First-principles data

BEEF-vdW against the same structure predicts that MgS (F-43m) (compare: structure) has a BEEF-vdW energy relative to the lower-energy structure reported in its trial of -9 meV per atom.
G₀W₀@r²SCAN gives KSbS3 (Pc) (start: r²SCAN) a smallest vertical quasi-particle gap at the G₀W₀ level with an r²SCAN reference of 2.18 eV and a G₀W₀/r²SCAN gap difference E_g(direct) − E_g(fundamental) of 0.00 eV.